Calculated properties

Compound	Space group	Functional	Result
Tl₂AgCuF₈	P1̄, triclinic	r2SCAN	net spin moment 0.00 μB/atom
Al₂SnO₅	Cmcm, orthorhombic	r2SCAN shifted to the HSE06 gap	threshold energy for direct absorption of 1 per micrometer 5.45 eV; calculated E_onset − Eg 0.35 eV; threshold energy for direct absorption of 10 per micrometer 6.03 eV; α_dir(589 nm) 0.00 per μm; ideal solar cell efficiency η (thickness L = 0.5 μm, direct absorption) 0.0 %
BaScHS₂	P4/mmm, tetragonal	r2SCAN	n(Ba 5p) per atom summed over filled states 6.0; occupied Ba 5p band centre relative to the VBM -12.09 eV; n(Sc 3d) per atom summed over filled states 1.6; n(H 1s) per atom summed over filled states 1.4; occupied H 1s band centre relative to the VBM -2.44 eV; n(S 3p) per atom summed over filled states 5.1
L12 Cu₃Zn	-	r2SCAN	CIELAB lightness L* 89; CIELAB a* 1; CIE 1976 b* coordinate 20; colour coordinate C* (CIELAB) 20
LiPb₂GaCl₆	R3, rhombohedral	r2SCAN+rVV10	electron effective mass in the ab plane 1.8 m0; electron effective mass along the c axis 2.0 m0
Zr2Te	C2/m	r2SCAN+rVV10	modulus of rigidity 40.1 GPa; Young's modulus E 102 GPa; Poisson ratio 0.27; crystal density 6.91 g/cm3; bulk modulus B 74.1 GPa; elastic anisotropy (universal index) 0.49
C18H17N3O	P21/m	r2SCAN+rVV10	n(N 2p) per atom summed over filled states 3.7; occupied N 2p band centre relative to the VBM -4.62 eV
CoNiZn₂	P4/mmm, tetragonal	r2SCAN	max. atomic-sphere spin moment ms 1.38 Bohr magnetons
LiBaCuF6	P312	r2SCAN	heat of formation -2.88 eV per atom
Cs₂(UO₂)₂(SeO₄)₃	P4̄2₁m, tetragonal	r2SCAN	splitting of the top two valence bands 0.00 eV
RuMo₂Te₄	P1, triclinic	r2SCAN+rVV10	m*_DOS (electrons) 2.9 m0; effective conduction band density of states (300 K) 1.2e+20 cm⁻³; energy separation between the two lowest conduction bands 0.20 eV; effective mass of holes 0.90 m0; hole density-of-states effective mass 1.4 m0; valence-band effective DOS at room temperature 4.4e+19 cm⁻³
CaPt₄Bi	F4̄3m, cubic	r2SCAN	Ca 3d contribution to N(EF) in states per eV per Ca atom 0.27; Pt 5d contribution to N(EF) in states per eV per Pt atom 0.57; Bi 6s contribution to N(EF) in states per eV per Bi atom 0.010; Bi 6p contribution to N(EF) in states per eV per Bi atom 1.38
Ba₂SnGe	Amm2, orthorhombic	r2SCAN	calculated Eg^SOC 0.00 eV
K₃NaAg₂H₆	P3̄m1, trigonal	r2SCAN + spin-orbit coupling	spin-orbit-induced spin splitting in the valence band 0.00 meV; coefficient α of the SOC-induced valence-band spin splitting 0.00 eV Å; spin-splitting energy ΔE (CB) 0.00 meV; conduction-band spin-splitting coefficient α 0.00 eV Å
CeTe2S	Cmcm	r2SCAN+rVV10	N(EF) 0.24 per eV per atom
Ag2Sn3Se4	C2/m	r2SCAN+rVV10	heat of formation -0.30 eV per atom